PBEsol on r2SCAN geometries predicts that dissolved Ir in Ti2N (P42/mnm) (rich limits set by the pure elements or spontaneous vacancies, ignoring other compounds) (remark: the same calculation in r2SCAN missed its lab check) has an equilibrium activation energy for diffusion by the Ti vacancy mechanism, relative to its most stable site (Ti-rich limit) of 5.92 eV and an equilibrium Ea for Ti-vacancy-assisted diffusion from the ground-state site, N-rich of 3.71 eV.